Simulation summary

compound	space group	method	V/N [Å³ per atom]
HfSc₂MgO₆	No. 146	MS0	12